Simulation summary

Calculations on the (100) surface of BaIr2Sn2 [I4/mmm] (6.7 Å film) with PBEsol yield a D(E) averaged from about 0.2 eV below to about 0.2 eV above EF of 0.590 states/eV per atom.